First-principles data

At the r2SCAN meta-GGA level, Co2PtNiSi4 [Pm, no. 6] ((001) biaxial strain, ε = -1%) shows a density of states N(E) averaged over approximately E_F ± 0.2 eV of 0.224 states/eV per atom.
At the r2SCAN meta-GGA level, Ti [P6/mmm] (at 12 GPa) shows a density of states N(E) averaged over approximately E_F ± 0.2 eV of 0.792 states/eV per atom.
At the GGA-PBE level, PdNi2ZnSb4 [P2/m, no. 10] ((100) biaxial strain, ε = +3%) shows a density of states N(E) averaged over approximately E_F ± 0.2 eV of 0.442 states/eV per atom, a strain energy per atom of 17.15 meV per atom and an average in-plane stress (σ_xx + σ_yy)/2 (tensile > 0) of 4.501 GPa.
At the RPBE level, Li2HfTa [Pmm2, no. 25] shows a density of states N(E) averaged over approximately E_F ± 0.2 eV of 0.611 states/eV per atom and an average electron speed at the Fermi level of 4.581 10⁵ m/s.
At the rev-vdW-DF2 level, W2S3Se [P3m1] (remark: doubtful) shows a density of states N(E) averaged over approximately E_F ± 0.2 eV of 0.338 states/eV per atom.
According to GGA-PBE, Co2Cu3Al3 [P-6m2, no. 187] (with the lattice vectors of Ir2Cu3Al3) has a density of states N(E) averaged over approximately E_F ± 0.2 eV of 0.743 states/eV per atom, a spin polarisation near the Fermi level of -17.34 % and a largest on-site spin moment of 0.728 μ_B.
According to GGA-PBE, PtCoB2 [P21/m, no. 11] has a density of states N(E) averaged over approximately E_F ± 0.2 eV of 0.510 states/eV per atom.
According to GGA-PBE, Ru7Rh3 [P3m1, no. 156] ((10-10) biaxial strain, ε_∥ = +3%, ε_⊥ = 0) has a density of states N(E) averaged over approximately E_F ± 0.2 eV of 1.074 states/eV per atom.
At the DFT-LDA level, Hf2SSe2Te [P3m1, no. 156] shows a density of states N(E) averaged over approximately E_F ± 0.2 eV of 0.195 states/eV per atom.
According to vdW-DF-cx, CsCl-type TaMo has a density of states N(E) averaged over approximately E_F ± 0.2 eV of 0.594 states/eV per atom, an average electron speed at the Fermi level of 7.969 10⁵ m/s, an intraband plasma frequency ω_p (isotropic average) of 8.136 eV and a ρ × λ (directional average) of 6.693 10⁻¹⁶ Ω m².
At the DFT-LDA level, RhCu2 [P-3m1, no. 164] (with the lattice vectors of RhCo2) shows a density of states N(E) averaged over approximately E_F ± 0.2 eV of 0.753 states/eV per atom and an average electron speed at the Fermi level of 4.085 10⁵ m/s.
At the r2SCAN meta-GGA level, W2GeSi3 [Amm2, no. 38] shows a density of states N(E) averaged over approximately E_F ± 0.2 eV of 0.082 states/eV per atom.